{"formula": "2H-aluminum nitride", "case": "hydrogen–scandium defect pair (H_i–Sc_Al), charge +1, Cs symmetry, local vibrational mode: the highest of 3, mainly a stretch of N-H", "xc": "RPBE at r2SCAN's lattice", "wave number within the harmonic approximation [cm^-1]": 3163}
{"formula": "bare α-quartz SiO2(0001), closed by siloxane bridges", "case": "reaction HfCl4 → HfCl3* + Cl* (dissociative adsorption), 1.44 nm² cell", "xc": "HSE06-D3(BJ)//r2SCAN+rVV10", "remark": "not checked against measurements; may be largely strain", "reaction energy ΔE, separated reactants → product [eV]": 2.89}
{"formula": "a-InGaZnO4 (cooling rate 270 K/ps)", "case": "Zn atom (neighbours O at 1.93, 1.95, 1.99 and 2.12 Å; nearest metal Ga at 3.22 Å), defect-free, quenched sample 7", "xc": "r2SCAN ΔSCF", "remark": "not checked against measurements; a learned potential made the glass", "Zn 2p core-level binding energy shift relative to the Zn average in the defect-free film [eV]": -0.31}
{"formula": "CH3CH2CH2CH2* → CH3CH2CH2CH* + H* on Al/Ir-terminated IrAl(110)", "xc": "r2SCAN+rVV10//rev-vdW-DF2", "remark": "not checked against measurements", "energy change of the surface reaction, each species adsorbed on its own [eV]": -0.09}